Relaxed structures from a DFT study of these cases:
- the reaction Zr(OiPr)2* + F* + iPrOH(g) → Zr(OiPr)3* + HF(g) at a top Zr atom (originally bonded to 6 F; already out on the surface, 6.4 Å from its lattice site) on fluorinated monoclinic ZrO2(-111), with 18.0 F per nm²
- the reaction Zr(OiPr)3* + F* → Zr vacancy + ZrF(OiPr)3(g) at a top Zr atom (originally bonded to 6 F; already out on the surface, 6.4 Å from its lattice site) on fluorinated monoclinic ZrO2(-111), with 18.0 F per nm²
- the reaction Zr* + 4 F* → Zr vacancy + ZrF4(g) at a top Zr atom (originally bonded to 6 F; already out on the surface, 6.4 Å from its lattice site) on fluorinated monoclinic ZrO2(-111), with 18.0 F per nm²
- the reaction Zr* + 4 F* + 3 iPrOH(g) → Zr vacancy + ZrF(OiPr)3(g) + 3 HF(g) at a top Zr atom (originally bonded to 6 F; already out on the surface, 6.4 Å from its lattice site) on fluorinated monoclinic ZrO2(-111), with 18.0 F per nm²
- a top Zr atom (originally bonded to 6 F; already out on the surface, 6.4 Å from its lattice site) carrying 2 OiPr (the surface has 2 F fewer) on fluorinated monoclinic ZrO2(-111), with 18.0 F per nm²
- a top Zr atom (originally bonded to 6 F; already out on the surface, 6.4 Å from its lattice site) carrying 3 OiPr (the surface has 3 F fewer) on fluorinated monoclinic ZrO2(-111), with 18.0 F per nm²

They can include metastable forms and reference structures, such as a clean host or a free molecule. Learned potentials proposed many of the starting structures, and made any amorphous part.

A slab (C9F45H21O51Zr36), relaxed in r2SCAN+rVV10 with the first 48 atoms held:
162
Lattice="11.9703 0 0 -4.9808 11.1149 0 0 0 30" pbc="T T F"
F 9.416 1.998 6.005
F 3.769 5.708 6.004
F -1.879 9.416 6
F 6.556 1.361 6.582
F 0.907 5.067 6.582
F 7.224 8.771 6.582
F 2.499 2.951 6.812
F 8.819 6.657 6.812
F 3.168 10.36 6.813
F -0.054 2.424 6.918
F 6.268 6.127 6.92
F 0.618 9.832 6.919
F 1.662 0.015 7.116
F 7.983 3.722 7.116
F 2.332 7.427 7.116
F 10.669 0.321 7.457
F 5.018 4.027 7.457
F -0.633 7.733 7.457
Zr 9.733 2.516 7.792
Zr 4.082 6.221 7.793
Zr -1.568 9.925 7.79
O 4.276 0.652 7.855
O -1.375 4.358 7.854
O 4.945 8.062 7.856
Zr 6.382 0.217 8.083
Zr 0.73 3.923 8.081
Zr 7.05 7.628 8.082
Zr 3.832 2.529 8.253
Zr -1.818 6.235 8.253
Zr 4.502 9.94 8.254
F 8.421 0.907 8.529
F 2.77 4.612 8.528
F -2.88 8.319 8.529
Zr 0.496 0.382 8.725
Zr 6.815 4.087 8.724
Zr 1.165 7.793 8.724
F 1.828 2.098 8.913
F 8.149 5.802 8.914
F 2.499 9.507 8.915
O 5.924 2.207 8.965
O 0.273 5.912 8.964
O 6.593 9.617 8.966
O -0.662 2.122 9.224
O 5.658 5.827 9.225
O 0.008 9.533 9.225
O 8.57 3.279 9.473
O 2.92 6.984 9.473
O -2.73 10.69 9.473
O 3.833 2.964 10.224
O -1.797 6.616 10.201
O 4.523 10.409 10.179
O 6.615 0.246 10.504
O 0.994 3.917 10.549
O 7.341 7.667 10.49
O 0.241 0.283 10.802
O 6.541 4.009 10.838
O 0.893 7.699 10.849
Zr -0.063 5.696 11.139
Zr 6.223 9.429 11.117
Zr 5.506 2.05 11.169
O 4.918 7.875 11.222
Zr -0.31 2.291 11.333
Zr 6.03 6.084 11.304
O 4.222 0.472 11.361
Zr 0.379 9.786 11.372
O 9.661 1.747 11.541
Zr 8.588 3.571 11.543
O -1.36 4.108 11.52
O 4.079 5.444 11.544
Zr 2.961 7.245 11.534
O -1.578 9.164 11.592
Zr -2.709 10.962 11.554
Zr 8.387 0.164 11.696
Zr -2.869 7.582 11.716
Zr 2.806 3.869 11.833
O 8.099 5.663 11.999
O 2.442 9.355 12.031
O 1.795 1.943 12.097
O 7.267 1.968 12.343
O 1.704 5.655 12.376
O -3.999 9.395 12.373
O -1.157 6.628 12.635
O 5.12 10.293 12.632
O 4.535 2.966 12.799
O -0.317 1.39 13.294
O 6.033 6.392 13.371
O 0.515 10.214 13.445
O 3.388 7.564 13.562
O 8.526 3.798 13.651
O -2.438 11.096 13.743
O 8.136 0.124 13.928
O -3.198 7.388 13.854
F 0.864 7.584 13.943
O 2.309 3.634 13.992
Zr 7.732 5.598 14.134
Zr 1.418 1.719 14.197
Zr 2.278 9.249 14.151
F -0.011 5.011 14.281
Zr 10.325 0.063 14.424
Zr 7.771 2.116 14.546
Zr -1.15 6.855 14.602
F 6.398 8.808 14.557
Zr -3.428 9.289 14.735
F 5.691 1.463 14.842
O 9.74 1.918 14.844
F 6.391 3.865 14.753
Zr 1.906 5.732 14.797
Zr 4.306 3.436 14.87
O 3.994 5.401 14.885
O -1.362 8.825 14.897
Zr 4.9 7.263 15.069
F -4.605 11.012 15.126
F 4.142 9.376 15.191
Zr -0.628 10.764 15.207
F 3.239 1.699 15.426
F 9.438 5.59 15.443
F 6.672 6.192 15.774
F 2.654 7.434 15.81
F 1.192 9.724 15.806
F 0.263 2.317 15.863
F 0.252 6.609 16.064
F -2.479 10.536 16.189
F 1.946 4.626 16.36
F 8.226 8.322 16.354
F 10.275 0.099 16.484
O 8.078 2.178 16.63
F 4.715 3.414 16.74
Zr 10.289 2.317 16.934
F 4.982 7.587 16.939
F 4.764 0.202 16.99
H 6.145 1.964 17.314
O -1.596 4.129 17.527
C 7.135 2.028 17.753
H -1.561 6.876 17.791
H 2.442 11.002 17.79
H -4.277 10.979 17.938
H 7.055 4.163 18.051
H 8.832 6.157 18.166
H 0.571 5.568 18.264
C 7.441 0.735 18.475
C -2.111 6.269 18.514
O 10.753 1.57 18.628
C 7.219 3.253 18.631
C -1.438 4.923 18.706
C 0.595 0.051 19.006
H 8.413 0.778 18.97
C 0.034 5.039 19.049
H 5.494 10.697 19.023
H 8.189 3.313 19.131
H 6.674 0.562 19.232
H 0.478 4.049 19.169
H 1.263 0.869 19.287
C 11.13 0.399 19.35
H 6.443 3.201 19.397
H -1.946 4.383 19.518
H -2.124 6.816 19.458
H -4.075 10.263 19.535
H 0.153 5.587 19.986
C 10.925 0.664 20.83
H 9.888 0.935 21.035
H -0.402 1.483 21.157
H 6.189 10.889 21.411

A slab (C9F45H21O51Zr36), relaxed in r2SCAN+rVV10 with the first 48 atoms held:
162
Lattice="11.9703 0 0 -4.9808 11.1149 0 0 0 30" pbc="T T F"
F 9.416 1.998 6.005
F 3.769 5.708 6.004
F -1.879 9.416 6
F 6.556 1.361 6.582
F 0.907 5.067 6.582
F 7.224 8.771 6.582
F 2.499 2.951 6.812
F 8.819 6.657 6.812
F 3.168 10.36 6.813
F -0.054 2.424 6.918
F 6.268 6.127 6.92
F 0.618 9.832 6.919
F 1.662 0.015 7.116
F 7.983 3.722 7.116
F 2.332 7.427 7.116
F 10.669 0.321 7.457
F 5.018 4.027 7.457
F -0.633 7.733 7.457
Zr 9.733 2.516 7.792
Zr 4.082 6.221 7.793
Zr -1.568 9.925 7.79
O 4.276 0.652 7.855
O -1.375 4.358 7.854
O 4.945 8.062 7.856
Zr 6.382 0.217 8.083
Zr 0.73 3.923 8.081
Zr 7.05 7.628 8.082
Zr 3.832 2.529 8.253
Zr -1.818 6.235 8.253
Zr 4.502 9.94 8.254
F 8.421 0.907 8.529
F 2.77 4.612 8.528
F -2.88 8.319 8.529
Zr 0.496 0.382 8.725
Zr 6.815 4.087 8.724
Zr 1.165 7.793 8.724
F 1.828 2.098 8.913
F 8.149 5.802 8.914
F 2.499 9.507 8.915
O 5.924 2.207 8.965
O 0.273 5.912 8.964
O 6.593 9.617 8.966
O -0.662 2.122 9.224
O 5.658 5.827 9.225
O 0.008 9.533 9.225
O 8.57 3.279 9.473
O 2.92 6.984 9.473
O -2.73 10.69 9.473
O 3.851 2.972 10.221
O -1.79 6.653 10.197
O 4.516 10.38 10.192
O 6.644 0.25 10.503
O 7.332 7.656 10.493
O 1.023 3.945 10.566
O 0.233 0.287 10.841
O 6.551 3.998 10.844
O 0.894 7.691 10.849
Zr -0.067 5.713 11.147
Zr 6.227 9.431 11.12
Zr 5.528 2.04 11.157
O 4.245 0.463 11.326
Zr -0.264 2.352 11.344
Zr 6.029 6.073 11.317
O 4.923 7.878 11.274
Zr 0.376 9.784 11.343
O -1.397 4.162 11.373
O 9.677 1.743 11.537
Zr 8.614 3.554 11.537
O 4.074 5.443 11.543
Zr -2.694 10.959 11.547
Zr 2.962 7.241 11.55
O -1.582 9.145 11.584
Zr 8.417 0.162 11.712
Zr -2.873 7.569 11.719
Zr 2.812 3.858 11.83
O 1.877 1.884 12.035
O 8.088 5.64 12.027
O 2.407 9.346 12.034
O 7.28 1.935 12.377
O 1.707 5.661 12.409
O -4.015 9.356 12.384
O -1.187 6.621 12.661
O 5.17 10.361 12.667
O 4.566 2.954 12.79
O -0.251 2.32 13.326
O 6.004 6.319 13.4
O 0.419 10.15 13.44
O 3.405 7.637 13.6
O 8.604 3.744 13.69
O -2.424 11.072 13.696
O 8.042 0.005 13.947
O -3.249 7.375 13.873
O 2.338 3.622 13.979
F 0.811 7.521 13.993
Zr 7.725 5.549 14.142
Zr 1.369 1.78 14.164
Zr 2.131 9.2 14.151
F -0.091 4.998 14.297
Zr 7.826 2.057 14.54
F -4.814 11.059 14.466
Zr -1.212 6.86 14.633
F 6.178 8.796 14.605
Zr 5.065 10.781 14.628
Zr -3.531 9.314 14.655
Zr 4.351 3.375 14.843
F 6.443 3.801 14.765
Zr 1.817 5.609 14.841
F 5.723 1.407 14.854
O 9.78 1.616 14.867
O 3.942 5.322 14.895
O -1.479 8.833 14.98
Zr 4.815 7.131 15.124
Zr -0.749 10.759 15.173
F 3.259 1.694 15.378
F 9.389 5.601 15.493
F 3.862 9.316 15.49
F 6.643 6.132 15.786
F 1.076 9.694 15.816
F 2.601 7.236 15.861
F 0.355 2.079 15.999
F 0.163 6.559 16.106
F -2.776 10.675 16.064
F 8.022 8.423 16.297
F 1.827 4.475 16.375
O 8.132 2.021 16.624
F 5.632 10.995 16.576
F 4.763 3.377 16.72
Zr 10.374 2.139 16.939
F 4.555 0.118 16.995
F 4.936 7.499 16.986
H 6.175 1.856 17.257
O -1.527 3.976 17.455
C 7.157 1.872 17.719
H 2.364 10.834 17.699
H -1.642 6.714 17.848
H 7.125 3.996 18.082
H 8.791 5.894 18.186
H 0.554 5.524 18.28
H -4.199 10.955 18.282
C 7.403 0.547 18.407
C -2.159 6.045 18.539
C 7.257 3.066 18.637
O 10.686 1.469 18.693
C -1.414 4.73 18.671
H 8.375 0.534 18.901
C 0.048 4.916 19.028
H 0.554 3.951 19.091
H 6.628 0.386 19.158
H 8.221 3.084 19.154
H 5.491 10.608 19.178
C 0.561 0.073 19.324
H 6.467 3.011 19.388
C 11.054 0.36 19.515
H 10.081 4.126 19.456
H -2.201 6.542 19.509
H 1.156 0.939 19.625
H -4.122 10.333 19.932
H 0.128 5.412 19.997
C 10.698 0.695 20.951
H 9.634 0.92 21.046
H 11.267 1.565 21.285
H 5.951 10.969 21.606

A slab (C9F45H21O51Zr36), relaxed in r2SCAN+rVV10 with the first 48 atoms held:
162
Lattice="11.9703 0 0 -4.9808 11.1149 0 0 0 30" pbc="T T F"
F 9.416 1.998 6.005
F 3.769 5.708 6.004
F -1.879 9.416 6
F 6.556 1.361 6.582
F 0.907 5.067 6.582
F 7.224 8.771 6.582
F 2.499 2.951 6.812
F 8.819 6.657 6.812
F 3.168 10.36 6.813
F -0.054 2.424 6.918
F 6.268 6.127 6.92
F 0.618 9.832 6.919
F 1.662 0.015 7.116
F 7.983 3.722 7.116
F 2.332 7.427 7.116
F 10.669 0.321 7.457
F 5.018 4.027 7.457
F -0.633 7.733 7.457
Zr 9.733 2.516 7.792
Zr 4.082 6.221 7.793
Zr -1.568 9.925 7.79
O 4.276 0.652 7.855
O -1.375 4.358 7.854
O 4.945 8.062 7.856
Zr 6.382 0.217 8.083
Zr 0.73 3.923 8.081
Zr 7.05 7.628 8.082
Zr 3.832 2.529 8.253
Zr -1.818 6.235 8.253
Zr 4.502 9.94 8.254
F 8.421 0.907 8.529
F 2.77 4.612 8.528
F -2.88 8.319 8.529
Zr 0.496 0.382 8.725
Zr 6.815 4.087 8.724
Zr 1.165 7.793 8.724
F 1.828 2.098 8.913
F 8.149 5.802 8.914
F 2.499 9.507 8.915
O 5.924 2.207 8.965
O 0.273 5.912 8.964
O 6.593 9.617 8.966
O -0.662 2.122 9.224
O 5.658 5.827 9.225
O 0.008 9.533 9.225
O 8.57 3.279 9.473
O 2.92 6.984 9.473
O -2.73 10.69 9.473
O 3.851 2.971 10.221
O -1.79 6.653 10.197
O 4.516 10.379 10.191
O 6.644 0.25 10.502
O 7.332 7.655 10.492
O 1.023 3.945 10.566
O 0.233 0.287 10.841
O 6.551 3.998 10.844
O 0.894 7.691 10.85
Zr -0.067 5.713 11.147
Zr 6.228 9.431 11.118
Zr 5.529 2.04 11.157
O 4.245 0.463 11.326
Zr -0.265 2.352 11.343
Zr 6.029 6.073 11.317
O 4.924 7.877 11.276
Zr 0.376 9.784 11.343
O -1.398 4.163 11.372
O 9.676 1.743 11.536
Zr 8.614 3.553 11.537
O 4.074 5.443 11.542
Zr -2.693 10.958 11.547
Zr 2.962 7.241 11.55
O -1.581 9.144 11.583
Zr 8.415 0.162 11.711
Zr -2.872 7.568 11.72
Zr 2.813 3.858 11.83
O 1.877 1.884 12.036
O 8.088 5.64 12.029
O 2.407 9.346 12.035
O 7.28 1.936 12.377
O 1.707 5.661 12.409
O -4.014 9.355 12.383
O -1.187 6.622 12.661
O 5.171 10.361 12.662
O 4.568 2.956 12.79
O -0.252 2.323 13.325
O 6.002 6.315 13.403
O 0.419 10.148 13.441
O 3.402 7.634 13.602
O 8.603 3.744 13.691
O -2.423 11.071 13.696
O 8.044 0.006 13.944
O -3.249 7.375 13.875
O 2.34 3.624 13.98
F 0.811 7.522 13.996
Zr 7.725 5.549 14.145
Zr 1.369 1.782 14.162
Zr 2.13 9.201 14.152
F -0.09 5.001 14.298
Zr 7.831 2.057 14.544
F -4.813 11.06 14.459
Zr -1.212 6.86 14.635
F 6.178 8.794 14.598
Zr 5.065 10.779 14.621
Zr -3.531 9.315 14.656
Zr 4.352 3.374 14.843
F 6.447 3.8 14.779
Zr 1.82 5.611 14.839
F 5.724 1.409 14.852
O 9.783 1.613 14.875
O 3.944 5.322 14.9
O -1.479 8.834 14.982
Zr 4.815 7.132 15.125
Zr -0.75 10.76 15.175
F 3.258 1.694 15.375
F 9.391 5.599 15.497
F 3.861 9.316 15.486
F 6.643 6.135 15.789
F 1.081 9.703 15.818
F 2.601 7.236 15.865
F 0.349 2.083 15.996
F 0.159 6.564 16.109
F -2.775 10.676 16.065
F 8.019 8.426 16.298
F 1.82 4.478 16.373
O 8.136 2.017 16.63
F 5.638 10.976 16.565
F 4.745 3.373 16.724
F 4.555 0.122 16.996
Zr 10.382 2.118 16.956
F 4.94 7.51 16.986
H 6.173 1.844 17.246
O -1.557 3.949 17.491
C 7.149 1.911 17.718
H 2.412 10.883 17.822
H -1.668 6.693 17.856
H 7.072 4.053 17.96
H 8.773 5.873 18.222
H 0.53 5.532 18.265
C 7.419 0.637 18.483
H -4.691 11.034 18.528
C 7.21 3.158 18.568
C -2.173 6.03 18.56
O 10.871 1.415 18.661
C -1.421 4.719 18.695
H 8.388 0.678 18.986
C 0.046 4.917 19.021
H 5.095 9.978 18.973
H 8.162 3.224 19.1
H 0.561 3.957 19.072
H 6.644 0.497 19.238
C 11.604 0.357 19.292
H 6.407 3.13 19.305
H 10.092 4.123 19.497
H -2.203 6.538 19.526
C 5.673 10.404 19.793
H 1.158 1.713 19.998
H 0.141 5.412 19.99
H 6.24 9.596 20.257
C 0.478 0.96 20.398
H 4.991 10.817 20.539
H 1.073 0.183 20.882
H -0.162 1.428 21.148

A slab (C9F45H21O51Zr36), relaxed in r2SCAN+rVV10 with the first 48 atoms held:
162
Lattice="11.9703 0 0 -4.9808 11.1149 0 0 0 30" pbc="T T F"
F 9.416 1.998 6.005
F 3.769 5.708 6.004
F -1.879 9.416 6
F 6.556 1.361 6.582
F 0.907 5.067 6.582
F 7.224 8.771 6.582
F 2.499 2.951 6.812
F 8.819 6.657 6.812
F 3.168 10.36 6.813
F -0.054 2.424 6.918
F 6.268 6.127 6.92
F 0.618 9.832 6.919
F 1.662 0.015 7.116
F 7.983 3.722 7.116
F 2.332 7.427 7.116
F 10.669 0.321 7.457
F 5.018 4.027 7.457
F -0.633 7.733 7.457
Zr 9.733 2.516 7.792
Zr 4.082 6.221 7.793
Zr -1.568 9.925 7.79
O 4.276 0.652 7.855
O -1.375 4.358 7.854
O 4.945 8.062 7.856
Zr 6.382 0.217 8.083
Zr 0.73 3.923 8.081
Zr 7.05 7.628 8.082
Zr 3.832 2.529 8.253
Zr -1.818 6.235 8.253
Zr 4.502 9.94 8.254
F 8.421 0.907 8.529
F 2.77 4.612 8.528
F -2.88 8.319 8.529
Zr 0.496 0.382 8.725
Zr 6.815 4.087 8.724
Zr 1.165 7.793 8.724
F 1.828 2.098 8.913
F 8.149 5.802 8.914
F 2.499 9.507 8.915
O 5.924 2.207 8.965
O 0.273 5.912 8.964
O 6.593 9.617 8.966
O -0.662 2.122 9.224
O 5.658 5.827 9.225
O 0.008 9.533 9.225
O 8.57 3.279 9.473
O 2.92 6.984 9.473
O -2.73 10.69 9.473
O 3.846 2.952 10.207
O -1.806 6.664 10.199
O 4.528 10.4 10.198
O 1.01 3.932 10.534
O 7.338 7.633 10.548
O 6.663 0.246 10.561
O 0.228 0.31 10.817
O 6.556 4.005 10.824
O 0.893 7.707 10.84
Zr 5.543 2.039 11.16
Zr -0.092 5.737 11.158
O 4.912 7.861 11.243
Zr 6.197 9.436 11.153
O 4.246 0.455 11.327
Zr -0.255 2.357 11.287
O -1.396 4.157 11.311
Zr 6.042 6.074 11.359
Zr 0.406 9.772 11.353
Zr 8.623 3.559 11.476
Zr 2.963 7.244 11.529
Zr -2.687 10.984 11.518
O 9.76 1.755 11.623
O 4.094 5.429 11.605
O -1.575 9.161 11.614
Zr 8.465 0.149 11.787
Zr 2.804 3.847 11.815
Zr -2.854 7.564 11.771
O 2.475 9.307 12.045
O 1.763 1.89 12.086
O 8.098 5.577 12.105
O -3.979 9.417 12.321
O 7.365 2.007 12.363
O 1.679 5.672 12.355
O 4.496 2.877 12.706
O -1.183 6.612 12.679
O 5.172 10.287 12.716
F -0.198 2.754 13.369
O 6.091 6.522 13.417
O 0.503 10.1 13.407
F 8.933 3.76 13.646
O 3.339 7.472 13.616
O 2.637 0.009 13.799
O 8.088 0.03 13.906
O -3.266 7.466 13.929
O 2.441 3.739 13.95
F 0.798 7.586 14.071
Zr 7.701 5.509 14.22
Zr 2.239 9.215 14.18
O 0.19 0.185 14.291
Zr 1.45 1.814 14.298
O 6.507 3.858 14.258
F 0.017 5.234 14.54
Zr -3.557 9.5 14.487
F 5.67 1.376 14.595
Zr 7.71 2.1 14.567
Zr 4.543 3.457 14.75
Zr 2.019 5.754 14.676
Zr -1.229 6.996 14.721
Zr 5.243 11.007 14.75
F 6.378 8.863 14.842
O 9.686 1.752 14.997
O 4.112 5.391 15.004
O -1.551 9.004 14.961
Zr 4.91 7.225 15.121
Zr -0.618 10.807 15.068
F 3.343 1.744 15.342
F 4.064 9.297 15.341
F 9.424 5.61 15.463
F 6.773 6.312 15.83
F 2.553 7.449 15.833
F 1.171 9.857 15.803
F 0.775 2.288 16.007
F 8.185 3.44 16.173
F 7.565 1.066 16.312
F 1.897 4.887 16.365
F -0.271 7.019 16.399
F -3.668 9.905 16.366
F 5.178 3.139 16.54
O 10.299 0.101 16.854
F -0.881 10.948 16.942
F 4.928 7.422 17.015
Zr 9.419 2.044 17.265
H -0.088 4.929 17.462
H 6.213 9.462 17.461
O -1.228 3.281 17.756
C 5.711 10.304 17.94
H 3.739 9.412 17.988
H 0.542 0.306 18.256
C -0.476 4.357 18.304
H 5.758 1.651 18.397
H 1.296 3.152 18.461
H -2.238 5.579 18.532
C 4.481 9.816 18.676
H 6.468 0.083 18.794
C 6.689 11.04 18.831
O 8.422 1.875 18.869
C 0.686 3.792 19.096
C -1.397 5.23 19.134
C 6.182 1.052 19.204
H 11.176 0.76 19.341
H 4.032 10.622 19.259
H 4.769 9.012 19.354
H 6.621 3.75 19.478
H 1.311 4.606 19.465
H -0.855 6.101 19.504
H 7.069 10.363 19.599
C 7.371 1.768 19.819
H 0.321 3.214 19.949
H 5.41 0.892 19.958
H -1.786 4.668 19.987
C 7.017 3.16 20.308
H 7.77 1.179 20.655
H 7.896 3.666 20.709
H 6.257 3.108 21.088

A slab (C9F45H21O51Zr36), relaxed in r2SCAN+rVV10 with the first 48 atoms held:
162
Lattice="11.9703 0 0 -4.9808 11.1149 0 0 0 30" pbc="T T F"
F 9.416 1.998 6.005
F 3.769 5.708 6.004
F -1.879 9.416 6
F 6.556 1.361 6.582
F 0.907 5.067 6.582
F 7.224 8.771 6.582
F 2.499 2.951 6.812
F 8.819 6.657 6.812
F 3.168 10.36 6.813
F -0.054 2.424 6.918
F 6.268 6.127 6.92
F 0.618 9.832 6.919
F 1.662 0.015 7.116
F 7.983 3.722 7.116
F 2.332 7.427 7.116
F 10.669 0.321 7.457
F 5.018 4.027 7.457
F -0.633 7.733 7.457
Zr 9.733 2.516 7.792
Zr 4.082 6.221 7.793
Zr -1.568 9.925 7.79
O 4.276 0.652 7.855
O -1.375 4.358 7.854
O 4.945 8.062 7.856
Zr 6.382 0.217 8.083
Zr 0.73 3.923 8.081
Zr 7.05 7.628 8.082
Zr 3.832 2.529 8.253
Zr -1.818 6.235 8.253
Zr 4.502 9.94 8.254
F 8.421 0.907 8.529
F 2.77 4.612 8.528
F -2.88 8.319 8.529
Zr 0.496 0.382 8.725
Zr 6.815 4.087 8.724
Zr 1.165 7.793 8.724
F 1.828 2.098 8.913
F 8.149 5.802 8.914
F 2.499 9.507 8.915
O 5.924 2.207 8.965
O 0.273 5.912 8.964
O 6.593 9.617 8.966
O -0.662 2.122 9.224
O 5.658 5.827 9.225
O 0.008 9.533 9.225
O 8.57 3.279 9.473
O 2.92 6.984 9.473
O -2.73 10.69 9.473
O 3.843 2.942 10.205
O -1.801 6.67 10.2
O 4.523 10.407 10.203
O 1.011 3.939 10.539
O 6.667 0.233 10.555
O 7.343 7.631 10.551
O 0.225 0.308 10.818
O 6.559 4.003 10.821
O 0.898 7.708 10.844
Zr 5.555 2.025 11.147
Zr -0.106 5.735 11.164
O 4.913 7.866 11.236
Zr 6.207 9.439 11.151
O 4.248 0.461 11.338
Zr -0.252 2.355 11.284
O -1.405 4.147 11.3
Zr 6.041 6.069 11.326
Zr 0.413 9.776 11.371
Zr 8.625 3.53 11.484
Zr 2.967 7.258 11.512
Zr -2.687 10.994 11.532
O 9.761 1.74 11.632
O 4.084 5.443 11.561
O -1.564 9.162 11.625
Zr 8.463 0.135 11.818
Zr 2.814 3.844 11.81
Zr -2.837 7.57 11.777
O 1.755 1.894 12.086
O 8.104 5.56 12.104
O 2.48 9.313 12.074
O -3.967 9.425 12.32
O 7.348 1.989 12.351
O 1.686 5.67 12.362
O 4.539 2.933 12.691
O -1.205 6.561 12.69
O 5.151 10.261 12.709
F -0.211 2.795 13.35
O 6.103 6.51 13.377
O 0.522 10.145 13.415
O 3.312 7.459 13.619
F 8.862 3.718 13.692
O 2.651 0.065 13.822
O 2.433 3.71 13.942
O -3.254 7.473 13.932
O 8.106 0.017 14.028
F 0.743 7.608 13.973
Zr 7.735 5.543 14.186
Zr 2.19 9.204 14.229
O 0.191 0.188 14.29
Zr 1.408 1.847 14.325
Zr -3.506 9.516 14.507
Zr 7.578 2.058 14.639
O 6.553 3.912 14.551
F 0.092 5.275 14.646
Zr 2.075 5.785 14.565
Zr 4.543 3.364 14.745
O 4.134 5.38 14.7
F 6.362 8.858 14.701
O 5.654 1.488 14.817
F 9.757 1.736 14.781
Zr -1.226 7.029 14.76
Zr 5.278 10.903 14.765
O -1.515 9.027 14.915
Zr 4.954 7.174 15.023
Zr -0.575 10.942 15.085
F 4.072 9.164 15.348
F 9.409 5.559 15.442
F 3.235 1.795 15.467
F 6.822 6.468 15.791
F 2.314 7.503 15.774
F 1.201 9.96 15.845
F 0.641 2.422 15.956
F 2.198 4.983 16.404
F -3.757 9.731 16.379
F 7.824 2.108 16.518
F -0.398 7.041 16.482
F 5.492 10.833 16.648
F 4.608 3.718 16.721
F 4.564 6.723 16.897
F -0.995 10.9 16.933
H 6.782 4.475 17.833
H 2.081 1.598 18.133
H 3.248 8.88 18.063
Zr 3.527 5.015 18.26
H 1.057 7.761 18.396
H 0.07 2.899 18.745
H 7.195 6.778 18.672
O 2.651 3.419 18.826
C 6.632 4.707 18.902
O 2.542 6.496 18.963
C 2.771 8.878 19.045
C 2.065 2.159 19.078
O 5.271 5.03 19.094
H 8.546 5.698 19.067
C 1.826 7.695 19.176
H 2.231 9.819 19.169
C 7.491 5.908 19.26
H 6.344 2.635 19.418
C 0.622 2.351 19.509
H 8.024 3.181 19.538
H 3.92 1.292 19.747
H 0.137 1.385 19.661
C 6.985 3.47 19.708
H 3.555 8.82 19.803
C 2.896 1.412 20.104
H 2.477 0.421 20.286
H 7.373 6.152 20.317
H 0.583 2.915 20.444
C 1.15 7.641 20.534
H 0.491 6.775 20.597
H 0.557 8.542 20.701
H 6.841 3.664 20.772
H 2.917 1.965 21.046
H 1.9 7.565 21.324
